DFT results

crystal	symmetry	case	method	remark	result
amorphous In-Ga-Zn-O (In:Ga:Zn = 4:2:3)	-	In atom (bonded to 5 O; 2.62 Å from the defect) at an O vacancy holding two H (charge +2; as one H on metal and a hydroxyl; the missing O was bonded to 3 In; nearest metals In at 2.1 Å, In at 2.5 Å, Zn at 2.8 Å, In at 2.9 Å and Zn at 3.4 Å)	r²SCAN	not checked against measurements; a learned potential made the glass; without the cell's charged background, about 0.2 eV higher per unit of positive charge; with the core hole its sign may differ	initial-state In 1s core-level binding energy shift relative to the In average in the defect-free film 0.24 eV; initial-state ΔBE(In 1s) vs. the same atom without the defect 0.06 eV
beta-Si3N4	-	Si self-interstitial (Si_i), charge -3, spin 1/2, about C3h symmetry, nucleus: N with 3 Si at 1.70 to 1.81 Å, 3.01 Å from the atom with the most spin, mean of 6 alike	DD-PBE0 on HSE06 geometries	-	a_iso(¹⁴N) 4.08 MHz; ¹⁴N dipolar HFCC A_dip (A∥ = A_iso + 2A_dip) 1.61 MHz; ¹⁴N nuclear quadrupole coupling constant -2.40 MHz; net unpaired spin inside the atomic Voronoi polyhedron 0.034 electrons
β-ZrF4 (100) surface	-	reaction Zr(PMe3)2* + 4 F* → Zr vacancy + ZrF4(PMe3)2(g) at a top Zr atom (originally bonded to 6 F), 1.54 nm^2 surface supercell	HSE06-D3(BJ)//r2SCAN+rVV10	not checked against measurements; a state may be metastable	ΔE_des of the etch product 3.58 eV
KC8	Fddd	r2SCAN structure, axes a < b < c	LAK	-	ballistic conductance per unit area across the (111) plane 0.425 ×10¹⁵ S/m²
electron-impact cracking of AlCl2(NiPr2) gas to AlCl2⁺ + NiPr2 + 2e⁻	-	-	B2GP-PLYP-D3(BJ)//ωB97X-D3(BJ)	not checked against measurements	thermodynamic energy threshold E_thr at 0 K 11.78 eV
HF-induced Ge-Ge cleavage of the SiGe model cluster Ge(SiH3)2(OH)-GeH3 in water	-	direct reaction in 1 M etchant without forming an adduct, 3 extra explicit solvent waters	LC-ωPBE-D3(BJ)/SMD//B3LYP-D4	this method missed its lab check	free energy of the pre-reaction complex with respect to the isolated reactants at 25 °C 15.9 kJ mol⁻¹; Gibbs free energy of the transition state (Ge–F formation, Ge–Ge cleavage and 4 H transfers) relative to the separated reactants at 25 °C 154.0 kJ mol⁻¹; Gibbs free energy of the product complex relative to the separated reactants at 25 °C 11.1 kJ mol⁻¹
(101) face of alpha-cristobalite SiO2 carrying 4.9 hydroxyls per square nanometre as single silanols	-	Hf atom (in C6H15HfO3; bonded to 3 O, and to 2 O of the surface) of the adsorbed product of the step O-H* + Hf(OEt)4 → O-Hf(OEt)3* + EtOH, coverage 0.61 × 10¹⁴ cm⁻²	HSE06 ΔSCF on r2SCAN+rVV10 geometries	not checked against measurements; the product may have lower forms; less sure for a transition metal in a compound	core-level Hf 4f7/2 binding-energy shift (relative to Hf bonded to 4 O in gaseous Hf(OEt)4) 0.37 eV
RuAl	Pm-3m, no. 221	[100] tensile deformation with full transverse and shear relaxation	r²SCAN	-	transverse strain ε⊥ orthogonal to [010] and the load under an applied tensile strain of 1% -0.3 %; transverse strain ε⊥ orthogonal to [010] and the load under an applied tensile strain of 2.5% -0.8 %; transverse strain ε⊥ orthogonal to [010] and the load under an applied tensile strain of 5% -1.5 %; transverse strain ε⊥ orthogonal to [010] and the load under an applied tensile strain of 7.5% -2.1 %; transverse strain ε⊥ orthogonal to [010] and the load under an applied tensile strain of 10% -2.8 %; transverse strain ε⊥ orthogonal to [010] and the load under an applied tensile strain of 12.5% -3.4 %